Relaxed structures from a DFT study of interstitial He at the 1/2⟨111⟩ screw dislocation in Nb (Im-3m)

They can include metastable forms and reference structures, such as a clean host or a free molecule. Learned potentials proposed many of the starting structures, and made any amorphous part.

The defect in the perfect supercell (HeNb216), relaxed in PBEsol with the first 21 atoms held:
217
Lattice="21.3781 0 -0.9448 12.0252 20.8283 0 0 0 8.5031" pbc="T T T"
Nb 12.025 6.943 0
Nb 24.05 9.257 0
Nb 10.689 4.629 0.945
Nb 18.706 9.257 0.945
Nb 22.714 11.571 0.945
Nb 9.353 6.943 1.89
Nb 5.345 9.257 1.89
Nb 12.025 6.943 2.834
Nb 24.05 9.257 2.834
Nb 10.689 4.629 3.779
Nb 18.706 9.257 3.779
Nb 22.714 11.571 3.779
Nb 9.353 6.943 4.724
Nb 5.345 9.257 4.724
Nb 12.025 6.943 5.669
Nb 24.05 9.257 5.669
Nb 10.689 4.629 6.614
Nb 18.706 9.257 6.614
Nb 22.714 11.571 6.614
Nb 9.353 6.943 7.558
Nb 5.345 9.257 7.558
Nb 21.4 0.159 -0.909
Nb 8.012 0.004 0.002
Nb 16.023 0 0.004
Nb 4.013 2.319 0.008
Nb 12.02 2.315 0.003
Nb 20.036 2.356 0.004
Nb 8.018 4.631 0
Nb 16.028 4.63 -0.003
Nb 4.012 6.946 0
Nb 20.042 6.949 -0.003
Nb 8.016 9.256 0.001
Nb 16.035 9.252 0.002
Nb 12.025 11.564 0.004
Nb 20.044 11.569 0.002
Nb 16.039 13.873 0.015
Nb 24.046 13.882 0.002
Nb 12.03 16.165 0.02
Nb 20.043 16.197 0.003
Nb 28.04 16.194 0.001
Nb 16.063 18.502 0.009
Nb 24.042 18.514 0.005
Nb 31.983 18.452 0.14
Nb 10.682 0.002 0.95
Nb 18.689 0.009 0.95
Nb 6.681 2.319 0.946
Nb 14.69 2.317 0.944
Nb 18.704 4.633 0.94
Nb 6.683 6.945 0.945
Nb 14.697 6.942 0.945
Nb 22.718 6.953 0.947
Nb 10.69 9.255 0.946
Nb 6.678 11.568 0.945
Nb 10.692 13.868 0.949
Nb 26.714 13.879 0.944
Nb 22.708 16.201 0.95
Nb 18.701 18.514 0.945
Nb 26.705 18.512 0.95
Nb 2.676 0.011 0.956
Nb 22.719 2.343 0.956
Nb 2.679 4.643 0.954
Nb 14.699 11.563 0.952
Nb 18.711 13.877 0.951
Nb 14.706 16.18 0.967
Nb 30.706 16.166 0.967
Nb 5.336 0.008 1.893
Nb 13.352 0.002 1.895
Nb 21.378 0.015 1.896
Nb 9.35 2.316 1.893
Nb 17.361 2.313 1.889
Nb 5.351 4.633 1.894
Nb 13.357 4.631 1.889
Nb 21.381 4.645 1.892
Nb 17.367 6.946 1.888
Nb 13.363 9.253 1.892
Nb 21.379 9.259 1.89
Nb 9.353 11.565 1.891
Nb 17.373 11.566 1.896
Nb 25.384 11.568 1.888
Nb 13.366 13.867 1.905
Nb 21.377 13.884 1.893
Nb 29.389 13.881 1.891
Nb 17.373 16.188 1.898
Nb 25.373 16.197 1.895
Nb 13.382 18.502 1.928
Nb 21.373 18.518 1.894
Nb 29.361 18.505 1.899
Nb 8.012 0.003 2.836
Nb 16.019 0.011 2.84
Nb 4.012 2.321 2.841
Nb 12.019 2.315 2.836
Nb 20.037 2.33 2.831
Nb 8.018 4.631 2.836
Nb 16.027 4.633 2.829
Nb 4.013 6.946 2.837
Nb 20.041 6.947 2.833
Nb 8.018 9.255 2.834
Nb 16.035 9.254 2.837
Nb 12.028 11.563 2.842
Nb 20.042 11.571 2.837
Nb 16.038 13.875 2.845
Nb 24.044 13.884 2.836
Nb 20.041 16.2 2.837
Nb 28.036 16.189 2.84
Nb 16.038 18.509 2.844
Nb 24.039 18.516 2.842
Nb 32.037 18.497 2.841
Nb 12.029 16.177 2.85
Nb 2.671 0.002 3.786
Nb 10.683 0.002 3.783
Nb 18.687 0.017 3.774
Nb 6.679 2.317 3.782
Nb 14.688 2.321 3.779
Nb 22.713 2.326 3.782
Nb 2.676 4.633 3.784
Nb 18.7 4.637 3.774
Nb 6.684 6.944 3.781
Nb 14.697 6.943 3.779
Nb 22.717 6.947 3.781
Nb 10.69 9.254 3.781
Nb 6.678 11.565 3.778
Nb 14.7 11.564 3.79
Nb 10.691 13.869 3.786
Nb 18.708 13.88 3.785
Nb 26.713 13.878 3.781
Nb 14.707 16.19 3.795
Nb 22.708 16.201 3.782
Nb 30.707 16.179 3.781
Nb 18.704 18.516 3.781
Nb 26.713 18.513 3.787
Nb 5.347 0.004 4.726
Nb 13.354 0.003 4.731
Nb 21.376 0.028 4.699
Nb 9.35 2.316 4.726
Nb 17.355 2.328 4.72
Nb 5.347 4.633 4.729
Nb 13.357 4.631 4.723
Nb 21.372 4.641 4.722
Nb 17.368 6.945 4.723
Nb 13.362 9.252 4.728
Nb 21.379 9.259 4.724
Nb 9.352 11.565 4.725
Nb 17.372 11.565 4.73
Nb 25.384 11.57 4.723
Nb 13.358 13.879 4.735
Nb 21.377 13.884 4.726
Nb 29.384 13.875 4.726
Nb 17.382 16.194 4.729
Nb 25.376 16.198 4.731
Nb 13.372 18.508 4.733
Nb 21.377 18.517 4.727
Nb 29.353 18.51 4.715
Nb 31.975 18.474 5.547
Nb 8.017 0.005 5.67
Nb 16.019 0.011 5.674
Nb 4.011 2.31 5.674
Nb 12.02 2.315 5.671
Nb 20.028 2.335 5.659
Nb 8.017 4.631 5.67
Nb 16.025 4.633 5.666
Nb 4.012 6.945 5.67
Nb 20.04 6.951 5.667
Nb 8.018 9.257 5.669
Nb 16.034 9.255 5.671
Nb 12.025 11.566 5.676
Nb 20.043 11.569 5.671
Nb 16.035 13.88 5.68
Nb 24.045 13.884 5.67
Nb 12.022 16.182 5.677
Nb 20.047 16.198 5.671
Nb 28.043 16.191 5.677
Nb 16.055 18.508 5.669
Nb 24.044 18.516 5.674
Nb 2.682 0.002 6.616
Nb 10.685 0.002 6.617
Nb 18.675 0.026 6.606
Nb 6.682 2.317 6.618
Nb 14.689 2.317 6.615
Nb 22.72 2.353 6.616
Nb 2.672 4.63 6.621
Nb 18.699 4.64 6.605
Nb 6.683 6.944 6.614
Nb 14.696 6.943 6.613
Nb 22.714 6.948 6.614
Nb 10.688 9.255 6.616
Nb 6.678 11.57 6.614
Nb 14.697 11.565 6.623
Nb 10.686 13.878 6.62
Nb 18.709 13.879 6.621
Nb 26.713 13.882 6.615
Nb 14.729 16.176 6.622
Nb 22.709 16.201 6.616
Nb 30.717 16.187 6.616
Nb 18.714 18.515 6.611
Nb 26.713 18.513 6.627
Nb 13.505 18.457 7.534
Nb 5.347 0.004 7.561
Nb 13.352 0.002 7.565
Nb 9.352 2.315 7.561
Nb 17.355 2.321 7.556
Nb 5.348 4.63 7.562
Nb 13.358 4.63 7.559
Nb 21.377 4.651 7.558
Nb 17.368 6.943 7.557
Nb 13.361 9.255 7.562
Nb 21.379 9.259 7.557
Nb 9.353 11.566 7.56
Nb 17.371 11.566 7.564
Nb 25.384 11.568 7.558
Nb 13.361 13.871 7.572
Nb 21.377 13.883 7.562
Nb 29.389 13.88 7.553
Nb 17.385 16.188 7.567
Nb 25.375 16.195 7.563
Nb 21.373 18.516 7.562
Nb 29.377 18.512 7.568
He 11.684 19.099 8.041
